Crystal, Symmetry, System, Theory, Remark, Result
the reaction Rh(Me-amd)(CO)2* → Rh(CO)2* + Me-amd* on Si-terminated MnP-type RhSi(011) (axes b < a < c), -, "Me-amd: N,N'-dimethylacetamidinate", harmonic transition-state theory on optB88-vdW//rev-vdW-DF2, "the same calculation in rev-vdW-DF2 missed its lab check on barriers; no saddle, as the path falls straight to the products", log10 of the rate constant of the forward reaction in s⁻¹ at 200 °C 12.5; log10 of the rate constant of the forward reaction in s⁻¹ at 300 °C 12.5; log10 of the rate constant of the forward reaction in s⁻¹ at 400 °C 12.5; log10 of the fraction of gas-phase collisions with the surface that lead to reaction at 300 °C 0.0
Ca₂Zn₃Sn₆, "Cmcm, no. 63", "r²SCAN geometry, c < a < b setting", r2SCAN with spin–orbit coupling + Boltzmann transport with a constant relaxation time, the same calculation in r2SCAN missed its lab check on Hall coefficients for a constant mean free path; the mean Hall coefficient's sign depends on the scattering that is assumed, "ordinary R_H at 295 K (H ∥ a, low-field limit, negative if electron-like) 11.2 ×10⁻¹⁰ m³/C; ordinary R_H at 295 K (H ∥ b, low-field limit, negative if electron-like) -6.73 ×10⁻¹⁰ m³/C; normal Hall coefficient at 295 K in a weak magnetic field parallel to c (negative for n-type conduction) 3.19 ×10⁻¹⁰ m³/C; direction-averaged ordinary low-field Hall coefficient R_H at 295 K (negative for electrons) 2.55 ×10⁻¹⁰ m³/C"
amorphous indium gallium zinc oxide with an atomic ratio of In:Ga:Zn = 2:2:1, -, "O atom (bonded to 1 In, 1 Ga and 1 Zn at 1.83 to 2.06 Å), non-defective cell, melt-quench realization 3", r2SCAN meta-GGA, such values missed their lab check; a learned potential made the glass, ¹⁷O C_Q 5.81 MHz; electric field gradient asymmetry parameter 0.64
amorphous In-Zn oxide (In:Zn = 1:1), -, "Zn atom (neighbours O at 1.93, 1.94, 2.05 and 2.05 Å; H at 1.87 Å; nearest metal Zn at 2.85 Å; 1.87 Å from the defect) at interstitial H (charge 0; as H on metal; nearest metals Zn at 1.7 Å, Zn at 1.9 Å, Zn at 2.5 Å, Zn at 3.1 Å and Zn at 3.1 Å)", r2SCAN meta-GGA, a learned potential made the glass; the structure isn't a minimum in HSE06; the isotropic part lacks core polarization; this form is never the stable one in HSE06, Fermi contact term a_iso for ⁶⁷Zn -40.3 MHz; principal ⁶⁷Zn hyperfine coupling constant of smallest magnitude -32.2 MHz; ⁶⁷Zn HFC tensor principal value of intermediate magnitude -36.5 MHz; ⁶⁷Zn hyperfine tensor eigenvalue of greatest magnitude -52.2 MHz
amorphous InGaZnO4 (cooled at 3 K/ps), -, "O atom (bonded to 1 In and 4 Zn; 2.69 Å from the defect) at an O vacancy (charge +2; the missing O was bonded to 1 In, 1 Ga and 1 Zn; nearest metals Ga at 2.2 Å, In at 2.3 Å, Zn at 2.3 Å, Zn at 2.7 Å and Zn at 3.2 Å)", HSE06 on r2SCAN geometries, "such values missed their lab check; a learned potential made the glass; the sign means little, as η is near 1", ¹⁷O C_Q -3.01 MHz
"dried amorphous SiO2, with strained, exposed Si and 1.4 free OH per nm²", -, "reaction [C6H5N]H* + MoO2Cl2 → [C6H5N]MoO2Cl* + HCl at a full inhibitor layer of aniline (bound by aniline → C6H6N* + H*; 1.4 per nm²), less one molecule per cell,, 1.45 nm² cell", rev-vdW-DF2//r2SCAN+rVV10, not checked against measurements; one patch of a glass that a learned potential made; the slab has a lower form, transition-state energy referenced to the reactants at infinite separation 0.64 eV; E_a from the adsorbed state 1.36 eV; reaction energy from the separated reactants to the adsorbed products 0.06 eV; ΔE_r for non-interacting reactants going to non-interacting products 0.45 eV
zinc-blende Si₀.₅Ge₀.₅, "F4̄3m, no. 216", "platinum dopant on a silicon site (Pt_Si), chemically ordered alloy, total spin moment of 2 μ_B in the 0 charge state and 1 μ_B in the -1 charge state", HSE06 hybrid DFT, "the same atoms are lower as another defect; the spin is unsure; such barriers missed their lab check, and real ones can be far lower", "nonradiative electron capture barrier in the Marcus approximation, charge state 0 before capture 0.10 eV; E_b (Marcus), hole capture, q = -1 0.35 eV"
amorphous HfO₂ with 2.5 S-for-O substitutions per nm² on its originally clean surface, -, 1.20 nm² surface cell, r2SCAN+rVV10, "a rebuilt layer, which a real surface needn't reach; one patch of a glass that a learned potential made", VBM of the upper half of the slab vs. vacuum -6.65 eV; CBM of the slab's upper half vs. vacuum -3.12 eV
V_O + 2 F near the a-Al₂O₃/a-In₃GaZn₂O₈ interface, -, "within non-crystalline In₃GaZn₂O₈, 6.7 Å from interface no. 2", HSE06 hybrid DFT, one site in one model; not checked against measurements, "E_B (positive = exothermic binding) from 2 atomic F, same charge 0 on both sides of the reaction 8.49 eV"
pristine Ru(0001), -, "reaction HfCp(NMe2)3 → C11H22HfN3* + H* (by C-H scission; HfCp(NMe2)3 = (cyclopentadienyl)tris(dimethylamido)hafnium) at a full inhibitor layer of acetic acid (bound by AcOH → C2H3O2* + ½ H2; 7.6 per nm²), less one molecule per cell,, cell footprint 1.57 nm², gas pressure set to 10 Pa", transition-state theory on r2SCAN+rVV10, "not checked against measurements; a product has no bond to the surface, and might desorb; with estimated vibrations", log10(k_−1/s⁻¹) for the reverse step at 250 °C 8.5
TiB, Pnma, -, TASK, not checked against measurements, "ballistic-limit conductance per cross-sectional area, current crossing the (001) plane 0.559 ×10¹⁵ S/m²; ballistic-limit conductance per cross-sectional area, current crossing the (100) plane 0.504 ×10¹⁵ S/m²; ballistic-limit conductance per cross-sectional area, current crossing the (010) plane 1.02 ×10¹⁵ S/m²; ballistic-limit conductance per cross-sectional area, current crossing the (110) plane 0.937 ×10¹⁵ S/m²; ballistic-limit conductance per cross-sectional area, current crossing the (101) plane 0.532 ×10¹⁵ S/m²; ballistic-limit conductance per cross-sectional area, current crossing the (011) plane 0.893 ×10¹⁵ S/m²"
an isolated pair of neutral Al and Re atoms, -, "lowest electronic state found, the interaction energy over the bare nuclei's repulsion", scalar-relativistic r2SCAN, not checked against measurements, screening function at an interatomic distance of 0.6 Å 0.0328; screening function at an interatomic distance of 0.7 Å 0.0225; screening function at an interatomic distance of 0.8 Å 0.0160
IrAl, "Pm3̄m, no. 221", "free-standing 0.78 nm thick (111) film, 9-atomic-layer slab, Al termination on both surfaces, 300 K, current ∥ [101̄]", r2SCAN meta-GGA, not checked against measurements, ballistic electrical conductance per unit transverse length 6.35 G₀/nm; conductance per unit cross-section in the ballistic limit 0.632 ×10¹⁵ S/m²; (G_bal/A)/(G_bal/A)_bulk 2.07; electrical conductivity normalized to the bulk value for the same constant relaxation time 1.75
Dy2O3, Ia-3, "C on Dy's site, on the 24d site with 6 O neighbours at a mean 2.28 Å, with the pure elements as reservoirs", r2SCAN with HSE06 band edges, the guest's 4f shell is frozen; not checked against measurements, defect formation energy with E_F halfway between the VBM and CBM 8.77 eV; equilibrium charge state for a mid-gap Fermi level 1 e
monoclinic Ga₂O₃, -, "rhenium dopant on a gallium site (Re_Ga), most favourable atomic arrangement for each defect charge", DD-r2SCAN, the supercell may bias an open shell's anisotropy; not checked against measurements, "lowest eigenvalue of the elastic dipole tensor in charge state +2, with the Fermi level at the VBM (positive for lattice expansion) 3.2 eV; middle eigenvalue of the elastic dipole tensor, charge state +2, E_F at the valence band maximum (positive for lattice expansion) 5.9 eV; largest principal value of the elastic dipole tensor in charge state +2 with the Fermi level at the VBM (positive for lattice expansion) 8.8 eV"
fluorine-doped P6₃mc ZnO with 1.39% substitution on the oxygen sublattice (5.9×10²⁰ dopant atoms/cm³), -, "periodic dopants in charge state q = 0, undoped lattice parameters from r2SCAN", r2SCAN meta-GGA, not checked against measurements, Δ(E_F − E_CBM) on switching on spin-orbit coupling for the pristine host in the rigid-band approximation (RBA) at the same n-type carrier density 0.000 eV
gaseous CFClBrI⁻, -, "doublet, anion of: bromochlorofluoroiodomethane", ωB97X-D3(BJ), -, Hirshfeld ρ_s(F) 0.04; Hirshfeld ρ_s(Cl) 0.07; Hirshfeld ρ_s(Br) 0.09; Hirshfeld ρ_s(I) 0.41
O vacancy close to the Si(001)/Si₄O₅N₂ interface, -, "interface 1, depth 2.8 Å into a-Si₄O₅N₂, 2 silicon neighbors", HISS, one site in one model; includes a wider rearrangement of the stack; not converged with the cell's size; the same calculation in HSE06 missed its lab check, "Hubbard U of the defect level, U_eff, with q = +1 as the middle charge state -0.37 eV"
Si–O bond cleavage in SiF₃-OSiH₃ (a cluster model of SiO₂) by H₂PO₄⁻ in aqueous solution, -, "3 additional explicit water molecules, 1 M etchant, associative mechanism", ωB97M-V/SMD//B3LYP-D4, this method missed its lab check, "gas-phase electronic contribution to the activation free energy at 25 °C 48.7 kJ mol⁻¹; continuum solvation contribution to ΔG‡ at 25 °C -19.8 kJ mol⁻¹; zero-point energy contribution to the Gibbs free energy of activation at 25 °C -1.5 kJ mol⁻¹; thermal contribution to the activation enthalpy (excluding zero-point energy) at 25 °C -1.6 kJ mol⁻¹; entropic component of the activation free energy (−TΔS, 25 °C) 2.7 kJ mol⁻¹"
one Y atom on free-standing monolayer 1H-NbS2 with one S vacancy in the upper face, -, at the transition state for passing through, rev-vdW-DF2, -, "vertical displacement from the sheet midplane, upward positive 0.04 Å; Bader charge on the Y atom 1.73 e; local magnetic moment on the Y atom from Hirshfeld partitioning 0.00 μ_B; N↑ − N↓ 0 μ_B; nearest-neighbour Y–S distance 2.52 Å; nearest-neighbour Y–Nb distance 3.25 Å"
Ruddlesden-Popper Ba2TiO4, -, stress-free, r2SCAN+rVV10, not checked against measurements, energy relative to 1 perovskite BaTiO3 + 1 rock-salt BaO -332.2 meV per formula unit
tetragonal (P42/nmc) HfO2 with Al on 6.25% of the cation sites and Ta on 6.25% of the cation sites, -, "stress-free, one quasi-random Hf28Al2Ta2O64 cell", r2SCAN+rVV10, "not checked against measurements; the tetragonal cell is distorted, and is tetragonal only on average", orientationally averaged ε_∞ 4.64
ligand-exchange channel of the gas-phase TiF₄ + SiH₃N(CH₃)₂ reaction leading to Ti(N(CH₃)₂)F₃ + SiH₃F, -, -, transition-state theory with Eckart tunneling on ωB97M-V//ωB97X-D3(BJ), "not checked against measurements; overstated, as the saddle lies below the reactants", log10 of the reaction efficiency k/k_coll at 100 °C in the high-pressure limit -6.5; log10 of the reaction efficiency k/k_coll at 200 °C in the high-pressure limit -6.4; log10 of the reaction efficiency k/k_coll at 300 °C in the high-pressure limit -6.3; log10 of the reaction efficiency k/k_coll at 400 °C in the high-pressure limit -6.2
free pair of neutral manganese and platinum atoms, -, lowest-energy electronic state found, scalar-relativistic r2SCAN, -, HOMO energy at 0.3 Å -5.61 eV; HOMO energy at 0.35 Å -6.04 eV; HOMO energy at 0.4 Å -4.39 eV; HOMO energy at 0.45 Å -4.37 eV; HOMO energy at 0.5 Å -4.16 eV; HOMO energy at 0.6 Å -4.34 eV
oxygen interstitial (O_i) in a-In-Ga-Zn-O with In:Ga:Zn = 1:1:2, -, -, HSE06 (relaxed in HSE06), "a learned potential made the glass; not checked against measurements, and a related check on crystals missed", standard deviation over sites of the effective correlation energy U 0.31 eV
gaseous SnBr2I, -, name: dibromoiodotin, ωB97M-V without VV10//ωB97X-D3(BJ), not checked against measurements, mean static electronic polarisability 18.8 Å3
wurtzite AlN, P63mc, "interstitial B, charge +3", HSE06 (partly with r2SCAN force constants) + T-matrix, "not checked against measurements; the defect's scattering is probably a little low; a weak resonance can come from the cell's size; from a small supercell, whose images affect the defect strongly", resonance frequency for phonon scattering 5.0 THz
boron-doped SiGe (F-43m) with a dopant concentration of 3.7×10²⁰ atoms/cm³ (1.56% of the silicon replaced), -, "chemically ordered alloy, periodic neutral impurities, r2SCAN lattice of the undoped host, spin-orbit coupling neglected", r2SCAN meta-GGA, the same calculation in HSE06 missed its lab check, "theoretical bandgap shift upon doping, measured between the host-like band edges -0.010 eV"
Si–O bond cleavage in Si(OSiH₃)₃-OH (a cluster model of SiO₂) by H₂F₃⁻ in aqueous solution, -, "associative alternative to the lowest reaction path identified, at 1 M etchant with 3 more explicit waters", ωB97M-V/C-PCM//B3LYP-D4, this method missed its lab check, "overall free-energy barrier ΔG‡ (25 °C, largest climb from the reactants or any earlier minimum) 58.5 kJ mol⁻¹"
polar Pca2₁ phase of HfO₂ with 6.25 cat.% Gd and compensating vacancies on 1.56% of O sites, -, "(001) film, 0% biaxial strain, one Hf₃₀Gd₂O₆₃ SQS", r2SCAN+rVV10, -, Bader charge of Gd (average) 2.20 e; Bader charge of Hf (average) 2.73 e; Bader charge of O (average) -1.37 e
gas-phase reaction BiH2(OMe) → BiH + MeOH, -, -, ωB97M(2)//PBE0-D3(BJ), not checked against measurements; spin-orbit coupling is treated only roughly, "heat of reaction at 298 K (ΔH, negative if exothermic) 4.6 kJ mol⁻¹"
CdTe, "F4̄3m, no. 216", "twin lamella three spacings thick on (111), interface pair recurring every 57 Å", HSE06 on r2SCAN geometries, not checked against measurements; a shift away from the gap comes only from the repetition, "theoretical narrowing of the energy gap E_g -0.005 eV; valence band edge shift with respect to the perfect crystal 0.002 eV; conduction-band-edge shift with respect to the defect-free crystal, ΔE_CBM 0.006 eV"